{"formula": "aqueous [ScCl(OH)(H2O)4]⁺", "case": "octahedral, singlet", "xc": "B3LYP-D4/C-PCM with 12 explicit outer waters", "av. Sc–Cl bond distance [Å]": 2.467, "average Sc–OH bond length [Å]": 1.975, "average Sc–O distance to the coordinated water molecules [Å]": 2.196, "number of hydrogen bonds accepted from the solute by outer-shell water molecules": 8, "number of H-bonds accepted by the solute from the outer waters": 5}